First-principles data

When glassy Hf–Si–Mg–O (25.3 at.% Hf, 6.2 at.% Si, 2.7 at.% Mg and 65.8 at.% O) is calculated with r2SCAN+rVV10 (remark: a learned potential made the glass), the average Born dynamical charge of hafnium is 4.84 e, the average Born dynamical charge of magnesium is 2.21 e, the average Born dynamical charge of oxygen is -2.29 e and the average Born dynamical charge of silicon is 3.46 e.

When glassy In–Sn–W–O (15.4 at.% In, 13.7 at.% Sn, 5.1 at.% W and 65.8 at.% O) is calculated with r2SCAN+rVV10 (remark: a learned potential made the glass), the average Born dynamical charge of indium is 3.45 e, the average Born dynamical charge of oxygen is -2.10 e, the average Born dynamical charge of tin is 4.14 e and the average Born dynamical charge of tungsten is 5.54 e.

When glassy AsS (atomic ratio As:S = 39:61) is calculated with r2SCAN+rVV10 (remark: a learned potential made the glass), the average Born dynamical charge of arsenic is 1.90 e and the average Born dynamical charge of sulfur is -1.23 e.

When amorphous Ga66Zn18In8Sn8 oxide is calculated with r2SCAN+rVV10 (remark: a learned potential made the glass), the average Born dynamical charge of gallium is 2.93 e, the average Born dynamical charge of indium is 3.26 e, the average Born dynamical charge of oxygen is -2.00 e, the average Born dynamical charge of tin is 4.00 e and the average Born dynamical charge of zinc is 2.14 e.

We ran r2SCAN+rVV10 on glassy Hf–La–Al–O–N (27.7 at.% Hf, 9.1 at.% La, 2.8 at.% Al, 34.4 at.% O and 26 at.% N) (remark: a learned potential made the glass) and found that its average Born dynamical charge of aluminum is 2.81 e, its average Born dynamical charge of hafnium is 4.66 e, its average Born dynamical charge of lanthanum is 4.24 e, its average Born dynamical charge of nitrogen is -3.23 e and its average Born dynamical charge of oxygen is -2.67 e.

When glassy Sn–Si–O (24.7 at.% Sn, 8.7 at.% Si and 66.7 at.% O) is calculated with r2SCAN+rVV10 (remark: a learned potential made the glass), the average Born dynamical charge of oxygen is -1.93 e, the average Born dynamical charge of silicon is 3.44 e and the average Born dynamical charge of tin is 3.99 e.

We ran r2SCAN+rVV10 on glassy Zn–Ga–In–O (30.9 at.% Zn, 11.5 at.% Ga, 3.7 at.% In and 53.8 at.% O) (remark: a learned potential made the glass) and found that its average Born dynamical charge of gallium is 2.83 e, its average Born dynamical charge of indium is 3.11 e, its average Born dynamical charge of oxygen is -2.03 e and its average Born dynamical charge of zinc is 2.10 e.

We ran r2SCAN+rVV10 on glassy In–Zn–Ga–O (24.9 at.% In, 11.4 at.% Zn, 5.9 at.% Ga and 57.7 at.% O) (remark: a learned potential made the glass) and found that its average Born dynamical charge of gallium is 2.90 e, its average Born dynamical charge of indium is 3.23 e, its average Born dynamical charge of oxygen is -2.12 e and its average Born dynamical charge of zinc is 2.15 e.

When amorphous Ta59Hf41 oxide is calculated with r2SCAN+rVV10 (remark: a learned potential made the glass), the average Born dynamical charge of hafnium is 5.23 e, the average Born dynamical charge of oxygen is -2.45 e and the average Born dynamical charge of tantalum is 5.94 e.

We ran r2SCAN+rVV10 on glassy Sn–W–Zn–O (23.4 at.% Sn, 5.3 at.% W, 4.3 at.% Zn and 67 at.% O) (remark: a learned potential made the glass) and found that its average Born dynamical charge of oxygen is -2.06 e, its average Born dynamical charge of tin is 4.21 e, its average Born dynamical charge of tungsten is 5.61 e and its average Born dynamical charge of zinc is 2.31 e.

We ran r2SCAN+rVV10 on glassy Si–O–Li (21.3 at.% Si, 54.7 at.% O and 24 at.% Li) (remark: a learned potential made the glass) and found that its average Born dynamical charge of lithium is 1.04 e, its average Born dynamical charge of oxygen is -1.64 e and its average Born dynamical charge of silicon is 3.03 e.

We ran r2SCAN+rVV10 on an amorphous solid of 37.5% Li, 12.5% P, 50.0% S by atoms (remark: a learned potential made the glass) and found that its average Born dynamical charge of lithium is 1.12 e, its average Born dynamical charge of phosphorus is 2.20 e and its average Born dynamical charge of sulfur is -1.37 e.